First-principles data

Q: What does r²SCAN give for a calcium-on-aluminum substitution (CaAl) in wurtzite AlN in P6_3mc (global-minimum configuration found for each charge state) (remark: not checked against measurements)?
A: The lowest principal value of the defect elastic dipole, q = -1, Fermi energy at the valence-band maximum (expansion positive) is 7.6 eV, the intermediate principal value of the elastic dipole tensor (positive = expansive) for charge state -1, Fermi level at the VBM is 21.8 eV and the maximum eigenvalue of the elastic dipole tensor Pij for q = -1 and EF = E_VBM (positive = expansive) is 21.8 eV.

Task: estimate the r²SCAN result for the indium–nitrogen complex (InSi–NSi) in Si-I (global-minimum configuration found for each charge state).
Answer: minimum principal component of the elastic dipole tensor for q = 0 (positive = expansive) -9.2 eV, intermediate eigenvalue of the elastic dipole tensor in charge state 0 (positive for lattice expansion) -9.2 eV and maximum eigenvalue of the elastic dipole tensor Pij for q = 0 (positive = expansive) -6.2 eV

Q: What does r²SCAN give for the hydrogen–hydrogen complex (H_i–H_i) in 4H-SiC (global-minimum configuration found for each charge state) (remark: the pair may not be bound; not checked against measurements)?
A: The lowest principal value of the defect elastic dipole, q = -2, Fermi energy at the valence-band maximum (expansion positive) is 3.4 eV, the intermediate principal value of the elastic dipole tensor (positive = expansive) for charge state -2, Fermi level at the VBM is 4.4 eV and the maximum eigenvalue of the elastic dipole tensor Pij for q = -2 and EF = E_VBM (positive = expansive) is 15.8 eV.

Q: What does GGA-PBEsol give for a nickel-on-silicon antisite (NiSi) in B31 NiSi (remark: not checked against measurements)?
A: The minimum principal component of the elastic dipole tensor (positive = expansive) is -4.0 eV, the P2, elastic dipole tensor eigenvalue with P1 ≤ P2 ≤ P3 (positive for expansion) is -3.8 eV and the maximum eigenvalue of the elastic dipole tensor Pij (positive = expansive) is 1.1 eV.

Task: estimate the r²SCAN result for interstitial Pd in C in Fd-3m (in the lowest form on its migration path) (remark: this method missed its lab check).
Answer: minimum principal component of the elastic dipole tensor for q = 0 (positive = expansive) 43.4 eV, intermediate eigenvalue of the elastic dipole tensor in charge state 0 (positive for lattice expansion) 56.2 eV and maximum eigenvalue of the elastic dipole tensor Pij for q = 0 (positive = expansive) 99.5 eV

Q: What does DD-r²SCAN give for Pb on Hf's site in monoclinic HfO2 in P21/c (in its lowest form at each charge) (remark: not checked against measurements)?
A: The minimum principal component of the elastic dipole tensor for q = 0 (positive = expansive) is 3.6 eV, the intermediate eigenvalue of the elastic dipole tensor in charge state 0 (positive for lattice expansion) is 5.7 eV and the maximum eigenvalue of the elastic dipole tensor Pij for q = 0 (positive = expansive) is 7.0 eV.

Q: What does r²SCAN give for a gallium-on-silicon substitution (GaSi) in β-Si3N4 (global-minimum configuration found for each charge state) (remark: not checked against measurements)?
A: The lowest principal value of the defect elastic dipole, q = -1, Fermi energy at the valence-band maximum (expansion positive) is 8.5 eV, the intermediate principal value of the elastic dipole tensor (positive = expansive) for charge state -1, Fermi level at the VBM is 11.3 eV and the maximum eigenvalue of the elastic dipole tensor Pij for q = -1 and EF = E_VBM (positive = expansive) is 11.9 eV.

Task: estimate the r²SCAN result for the aluminum interstitial (Al_i) in monoclinic Ga2O3 (in the energetically most favorable arrangement on its migration route) (remark: a rival form or path lies close; not checked against measurements).
Answer: lowest principal value of the defect elastic dipole, q = +3, Fermi energy at the valence-band maximum (expansion positive) 6.3 eV, intermediate principal value of the elastic dipole tensor (positive = expansive) for charge state +3, Fermi level at the VBM 14.2 eV and maximum eigenvalue of the elastic dipole tensor Pij for q = +3 and EF = E_VBM (positive = expansive) 20.3 eV

Task: estimate the HSE result for a manganese-on-germanium substitution (MnGe) in rutile GeO2 (global-minimum configuration found for each charge state) (remark: the supercell may bias an open shell's anisotropy; not checked against measurements).
Answer: lowest principal value of the defect elastic dipole, q = -1, Fermi energy at the valence-band maximum (expansion positive) 3.2 eV, intermediate principal value of the elastic dipole tensor (positive = expansive) for charge state -1, Fermi level at the VBM 6.1 eV and maximum eigenvalue of the elastic dipole tensor Pij for q = -1 and EF = E_VBM (positive = expansive) 15.4 eV

Q: What does DD-r²SCAN give for an osmium-on-silicon substitution (OsSi) in quartz (SiO2) in P3_221 (global-minimum configuration found for each charge state) (remark: the supercell may bias an open shell's anisotropy; not checked against measurements)?
A: The lowest principal value of the defect elastic dipole, q = -1, Fermi energy at the valence-band maximum (expansion positive) is -6.9 eV, the intermediate principal value of the elastic dipole tensor (positive = expansive) for charge state -1, Fermi level at the VBM is 7.7 eV and the maximum eigenvalue of the elastic dipole tensor Pij for q = -1 and EF = E_VBM (positive = expansive) is 11.8 eV.

Task: estimate the r²SCAN result for a platinum-on-gallium substitution (PtGa) in wurtzite GaN in P6_3mc (global-minimum configuration found for each charge state) (remark: not checked against measurements).
Answer: lowest principal value of the defect elastic dipole, q = -1, Fermi energy at the valence-band maximum (expansion positive) 4.2 eV, intermediate principal value of the elastic dipole tensor (positive = expansive) for charge state -1, Fermi level at the VBM 4.2 eV and maximum eigenvalue of the elastic dipole tensor Pij for q = -1 and EF = E_VBM (positive = expansive) 15.4 eV

Task: estimate the r²SCAN result for a calcium-on-aluminum substitution (CaAl) in corundum (Al2O3) (global-minimum configuration found for each charge state) (remark: the supercell may bias an open shell's anisotropy; not checked against measurements).
Answer: lowest principal value of the defect elastic dipole, q = +1, Fermi energy at the valence-band maximum (expansion positive) 16.9 eV, intermediate principal value of the elastic dipole tensor (positive = expansive) for charge state +1, Fermi level at the VBM 20.6 eV and maximum eigenvalue of the elastic dipole tensor Pij for q = +1 and EF = E_VBM (positive = expansive) 24.6 eV

Q: What does GGA-PBEsol give for In on Ru's site next to a vacancy of Ru in hcp Ru in P63/mmc (in the lowest form on its migration path) (remark: a rival form or path lies close; this method missed its lab check)?
A: The minimum principal component of the elastic dipole tensor (positive = expansive) is 1.3 eV, the P2, elastic dipole tensor eigenvalue with P1 ≤ P2 ≤ P3 (positive for expansion) is 1.4 eV and the maximum eigenvalue of the elastic dipole tensor Pij (positive = expansive) is 7.0 eV.

Task: estimate the HSE result for an aluminum-on-indium substitution (AlIn) in bixbyite In2O3 (global-minimum configuration found for each charge state) (remark: not checked against measurements).
Answer: minimum principal component of the elastic dipole tensor for q = 0 (positive = expansive) -13.4 eV, intermediate eigenvalue of the elastic dipole tensor in charge state 0 (positive for lattice expansion) -13.4 eV and maximum eigenvalue of the elastic dipole tensor Pij for q = 0 (positive = expansive) -11.0 eV

Q: What does HSEsol give for Sn on In's site next to a vacancy of In in InGaZnO4 in P2/m (with its cations ordered, in its lowest form at each charge) (remark: the supercell may bias an open shell's anisotropy; not checked against measurements)?
A: The lowest principal value of the defect elastic dipole, q = -1, Fermi energy at the valence-band maximum (expansion positive) is -4.2 eV, the intermediate principal value of the elastic dipole tensor (positive = expansive) for charge state -1, Fermi level at the VBM is -1.6 eV and the maximum eigenvalue of the elastic dipole tensor Pij for q = -1 and EF = E_VBM (positive = expansive) is 1.9 eV.

Q: What does r²SCAN give for a vanadium-on-cobalt substitution in B20 CoSi in P2_13 (remark: not checked against measurements)?
A: The minimum principal component of the elastic dipole tensor (positive = expansive) is 10.3 eV, the P2, elastic dipole tensor eigenvalue with P1 ≤ P2 ≤ P3 (positive for expansion) is 10.3 eV and the maximum eigenvalue of the elastic dipole tensor Pij (positive = expansive) is 14.2 eV.